* K$_{3}$RbBeP$_{2}$ [R3m]: LDA alloy formation enthalpy from the R-3m parent compounds Rb$_{4}$BeP$_{2}$ and K$_{4}$BeP$_{2}$ 5.737 meV atom⁻¹